We ran r²SCAN on Zn₁₆Si₁₆CSb₃₁(401̄) (C2, monoclinic) and found that its surface energy is 0.67 J/m².
When BaZr₂O₅(001) (Pnma, orthorhombic) is calculated with r²SCAN, the surface energy is 0.92 J/m².
We ran r²SCAN on Dy₃Ni₂B₂N₃(110) (I4/mmm, tetragonal) (spin polarization neglected) and found that its surface energy is 1.56 J/m².
When In₂SnBr₆(011̄2) (R3, rhombohedral) is calculated with r²SCAN+rVV10, the surface energy is 0.21 J/m².
When the (110) surface of Mg3HgS4 (I-42m) is calculated with r²SCAN+rVV10, the surface energy is 0.67 J/m².
When the (11-20) surface of La3IrCd3 (R-3) is calculated with r²SCAN, the surface energy is 0.74 J/m².
We ran r²SCAN on K₂Ti₄O₉(001) (C2/m, monoclinic) and found that its surface energy is 0.57 J/m².
When the (11-1) surface of ScHf6N (C2/c) is calculated with r²SCAN, the surface energy is 2.05 J/m².
When Cs₂ZnZrSe₄(012) (Fddd, orthorhombic) is calculated with r²SCAN, the surface energy is 0.16 J/m².
We ran r²SCAN on Co₅Ru₁₁(110) (P4/mmm, tetragonal) (remark: perhaps lowered by a distortion) and found that its surface energy is 2.33 J/m².
We ran r²SCAN on BaCu₂Ga(101̄7) (R3̄m, rhombohedral) and found that its surface energy is 0.85 J/m².
When the (10-1) surface of Nb2Te2S (P21/m) is calculated with r²SCAN+rVV10, the surface energy is 0.36 J/m².
When In₅SnSb₃Te(203) (P1, triclinic) is calculated with r²SCAN+rVV10, the surface energy is 0.53 J/m².
We ran r²SCAN+rVV10 on AlSbI₆(111̄) (P2₁/m, monoclinic) (remark: perhaps lowered by a distortion) and found that its surface energy is 0.01 J/m².
When the (01-2) surface of NbBrCl4 (P-1) is calculated with r²SCAN+rVV10, the surface energy is 0.13 J/m².
When Nb₃N(021) (Pnma, orthorhombic) is calculated with LDA, the surface energy is 2.93 J/m².
We ran r²SCAN on NaNdFeWO₆(011) (P2₁, monoclinic) (remark: perhaps lowered by a distortion) and found that its surface energy is 1.04 J/m².
We ran r²SCAN on TiP(101̄1) (P6₃/mmc, hexagonal) and found that its surface energy is 1.61 J/m².
When LiBiSi₂O₆(100) (C2/c, monoclinic) is calculated with r²SCAN, the surface energy is 0.61 J/m².
When the (201) surface of dimorphite (As4S3) (Pnma) is calculated with r²SCAN+rVV10, the surface energy is 0.17 J/m².
When HfCuSiAs(112) (P4/nmm, tetragonal) is calculated with r²SCAN, the surface energy is 1.41 J/m².
When Sc₂Ge(210) (Pnma, orthorhombic) is calculated with r²SCAN, the surface energy is 1.33 J/m².
When the (101) surface of TaMoB (P4/mbm) is calculated with r²SCAN, the surface energy is 3.31 J/m².
When the (102) surface of ZrF4 (I4/mmm) is calculated with r²SCAN+rVV10, the surface energy is 0.41 J/m².
We ran r²SCAN on FeCo₃Ge(0001) (R3̄m, rhombohedral) and found that its surface energy is 2.18 J/m².
When the (210) surface of D03 Ta3W (Fm-3m) is calculated with r²SCAN, the surface energy is 3.03 J/m².
We ran r²SCAN on the (210) surface of Eu3CdO (Pm-3m) and found that its surface energy is 0.74 J/m².
When chalcopyrite ZnSnP₂(112) is calculated with r²SCAN+rVV10 (remark: may be polar), the surface energy is 1.15 J/m².
We ran r²SCAN on the (111) surface of Mn2Ga2Sn (C2/m) and found that its surface energy is 0.81 J/m².
We ran r²SCAN+U on the (01-1) surface of Ba8SrCa7Mo8F56 (P1) and found that its surface energy is 0.53 J/m².
When the (001) surface of MgH2 (Pbca) is calculated with r²SCAN, the surface energy is 0.56 J/m².
We ran r²SCAN+rVV10 on LaIn₃I₆(001) (P2₁/c, monoclinic) and found that its surface energy is 0.15 J/m².